Within HSE06 on r2SCAN+rVV10 geometries, a slab model of the orthorhombic Pca21 ZrO2 (001) surface (free-standing, 6 cation layers) (polar axis c, with 1 × (3 O replaced by 2 N) on each face per 27 Å² cell, faces named by its polarization as cut) (remark: not checked against measurements; the film left that phase as it relaxed, and what it became depends on the search; the k-mesh can miss a band edge) is found to have an ionisation energy (polarization's positive face) of 6.93 eV, an ionisation energy (polarization's negative face) of 6.33 eV, an electron affinity (polarization's positive face) of 3.51 eV, an electron affinity (polarization's negative face) of 2.90 eV and a calculated band gap (counting any surface states) of 3.43 eV. Within r2SCAN+rVV10, a free-standing (011) film of 7 cation layers cut from non-polar orthorhombic (Pbcn) Hf0.5Zr0.5O2 (indexed on a 4.9 × 5.7 × 5.2 Å cell, Hf and Zr in alternate planes, bare) (remark: the same calculation in HSE06 missed its lab check; the k-mesh can miss a band edge) is found to have an ionisation energy (from the bulk band edge, face with the higher vacuum level) of 7.94 eV and an ionisation energy (from the bulk band edge, face with the lower vacuum level) of 7.69 eV. Within r2SCAN+rVV10, a substrate-free HfO2 film 6 cation layers thick, cut parallel to the (100) plane of the monoclinic P21/c crystal (surface oxygen replaced by chlorine (2 Cl per O), 1 O exchanged per side per 27 Å²) (remark: not checked against measurements; the k-mesh can miss a band edge) is found to have an ionisation energy (mean of both faces) of 8.19 eV, an electron affinity (mean of both faces) of 3.96 eV and a calculated band gap (counting any surface states) of 4.23 eV. an unsupported 6-cation-layer slab model of the rutile (P42/mnm) TiO2 (101) surface (2×1 surface unit cell, area 50 Å², H2O adsorbed on both sides, 3 on each) was studied in one-shot HSE06 on r2SCAN+rVV10 orbitals and geometries (remark: this method missed its lab check; sensitive to the arrangement of H; the k-mesh can miss a band edge), where its ionisation energy (from the bulk band edge, face with the higher vacuum level) equals 6.93 eV and its ionisation energy (from the bulk band edge, face with the lower vacuum level) equals 6.86 eV.